| crystal | case | functional | remark | interatomic distance between bonded Ta and H atoms [Å] | Ta-Ta bond length (min) [Å] | longest Ta-Ta bond distance [Å] | Ta–C bond length to the adsorbate [Å] |
|---|---|---|---|---|---|---|---|
| bare Ta(110) | surface Ta atom (bonded to H and 10 Ta, and to C of the adsorbate; 0.1 Å above the adsorbate-free surface's top heavy atom; one of 3 alike) beside the adsorbed product of the step Et* → CH2=CH2* + H* (earlier: Et is adsorbed alone), coverage 0.81 per nm² | r2SCAN+rVV10 | the product may have lower forms | 2.14 | 2.82 | 3.34 | 2.24 |